InAlO3 (R3m) by hybrid DFT (HSE06) → theoretical smallest valence-to-conduction band gap at the same k-point 4.185 eV
rhombohedral B2AsSb (R3m, rhombohedral), -3% axial strain in the [0001] direction by PET-OMat-S+D3(BJ) (machine-learned potential) → cell volume per atom 15.4 A^3/atom
AlB2-type TaB2 by RPBE → electronic DOS in a window of about ±0.2 eV centered on the Fermi energy 0.328 states/eV per atom, average Fermi velocity 8.811 10⁵ m/s
cubic ordered ScSb0.75P0.25 (Pm-3m, cubic) by DFT (PBEsol) → modulus of rigidity (Hill average) 43.29 GPa, isotropic Young's modulus in the Voigt–Reuss–Hill (VRH) scheme 109.6 GPa, max. Γ phonon freq. (computed cell) 256.3 1/cm, enthalpy of mixing ΔH_mix from the Fm-3m end members ScSb and ScP 90.81 meV/atom, Poisson's ratio (Voigt–Reuss–Hill average) 0.266, longitudinal acoustic velocity (polycrystalline average) 5.103 km s⁻¹